First-principles data

Compound, Theory, Result
C2H4/Mo(110) adsorption system, rev-vdW-DF2, ΔZPVE on adsorption -0.03 eV; Bader net charge Q_ads -0.78 e; change in work function due to adsorption of one adsorbate per 1.12 nm² -0.37 eV; maximum harmonic vibrational wavenumber of the adsorbate 2987 cm^-1
cyclo[C(CH2CH3)CH2CH2CH2CH2CH] surface species on ruthenium (0001), rev-vdW-DF2, ΔZPVE on adsorption -0.12 eV; Bader net charge Q_ads -0.18 e; change in work function due to adsorption of one adsorbate per 1.02 nm² -1.38 eV; maximum harmonic vibrational wavenumber of the adsorbate 3013 cm^-1
TaCl5 adsorbed on N-terminated ε-TaN(10-11), rev-vdW-DF2, ΔZPVE on adsorption 0.02 eV; Bader net charge Q_ads -0.85 e; change in work function due to adsorption of one adsorbate per 1.12 nm² 0.40 eV; maximum harmonic vibrational wavenumber of the adsorbate 365 cm^-1
AlCl/Cu(111) adsorption system, rev-vdW-DF2, ΔZPVE on adsorption 0.04 eV; Bader net charge Q_ads 0.79 e; change in work function due to adsorption of one adsorbate per 0.9 nm² 0.23 eV; maximum harmonic vibrational wavenumber of the adsorbate 557 cm^-1
CH3OH on Si-terminated NbSi2(10-12), rev-vdW-DF2, ΔZPVE on adsorption 0.05 eV; Bader net charge Q_ads -0.03 e; change in work function due to adsorption of one adsorbate per 1.53 nm² -0.58 eV; maximum harmonic vibrational wavenumber of the adsorbate 3559 cm^-1
Si-terminated PtSi(011) with adsorbed cyclo[CH(CH3)CH2CH2CH2CH2] (axes b < a < c), rev-vdW-DF2, ΔZPVE on adsorption 0 eV; Bader net charge Q_ads -0.06 e; change in work function due to adsorption of one adsorbate per 1.58 nm² -0.10 eV; maximum harmonic vibrational wavenumber of the adsorbate 2993 cm^-1
CO adsorbed on C49 TiSi2(021) with Si termination (a < c < b setting), rev-vdW-DF2, ΔZPVE on adsorption 0.07 eV; Bader net charge Q_ads -0.38 e; change in work function due to adsorption of one adsorbate per 1.36 nm² 0.09 eV; maximum harmonic vibrational wavenumber of the adsorbate 1936 cm^-1
CH3CH(CH3)CH3 adsorbed on Al-terminated Al3Ti(110), rev-vdW-DF2, ΔZPVE on adsorption 0.01 eV; Bader net charge Q_ads -0.08 e; change in work function due to adsorption of one adsorbate per 1.4 nm² -0.05 eV; maximum harmonic vibrational wavenumber of the adsorbate 2992 cm^-1
C2H2 on Si-terminated Mo5Si3(110), rev-vdW-DF2, ΔZPVE on adsorption 0.11 eV; Bader net charge Q_ads -1.55 e; change in work function due to adsorption of one adsorbate per 1.01 nm² -0.33 eV; maximum harmonic vibrational wavenumber of the adsorbate 3049 cm^-1
cyclo[C(CHCH3)CHCHCHCH] surface species on rhodium (211), rev-vdW-DF2, ΔZPVE on adsorption -0.01 eV; Bader net charge Q_ads -0.20 e; change in work function due to adsorption of one adsorbate per 1.07 nm² -0.81 eV; maximum harmonic vibrational wavenumber of the adsorbate 3118 cm^-1
SiH2Cl2 on tetragonal WSi2(112) with Si termination, rev-vdW-DF2, ΔZPVE on adsorption 0.01 eV; Bader net charge Q_ads -0.04 e; change in work function due to adsorption of one adsorbate per 1.24 nm² -0.06 eV; maximum harmonic vibrational wavenumber of the adsorbate 2211 cm^-1
CH3CCH adsorbed on Si-terminated IrSi(011) (axes b < a < c), rev-vdW-DF2, ΔZPVE on adsorption 0.09 eV; Bader net charge Q_ads -1.30 e; change in work function due to adsorption of one adsorbate per 1.57 nm² -0.21 eV; maximum harmonic vibrational wavenumber of the adsorbate 3016 cm^-1